First-principles data

[PBE0] monoclinic HfO2 (space group P21/c), C on O's site (remark: the host may rearrange around C_O(+6); C_O(+6) may not be converged): trap level E_t − E_v (6+/4+) = 2.44 eV